Calculated properties

We ran GGA-PBEsol on TaNbP₄ (P1̄) and found that its energy of formation is -0.78 eV per atom.

When a sheet of InSbGeTe4 (R3m) (2 layers) is calculated with rev-vdW-DF2 (remark: doubtful), the ionization potential is 5.43 eV.

When the Ti_Hf defect (site 3 of 3) in Hf₅In (P4/mmm) (substitution level 1/20) is calculated with GGA-PBEsol, the density of states within about 0.4 eV of the Fermi level is 1.071 states/eV per atom.

When the (010) facet of Ir₇Rh₃ (C2/m) (7.6 Å thick layer) is calculated with HSE03 (remark: doubtful: it includes the strain energy of another functional's geometry), the surface energy is 3.24 J/m².